Simulation summary

MoBr4 on CH3-precovered (6.5 nm⁻²) Si-terminated tetragonal MoSi2(112), 1.24 nm² cell
functional: rev-vdW-DF2
remark: the layer has a lower arrangement that the search missed; may include a further rebuilding of the surface; a rough estimate, and no saddle; the path's top lies elsewhere
energy to press the molecule through the layer, relative to the gas: 0.45 eV

Si2H6 adsorbed on Si-terminated C54-TiSi2(111) precovered with 3.9 (Cp) per nm², 1.82 nm² cell
functional: r2SCAN+rVV10//rev-vdW-DF2
remark: the layer has a lower arrangement that the search missed; a rough estimate, and no saddle
energy to press the molecule through the layer, relative to the gas: 0.72 eV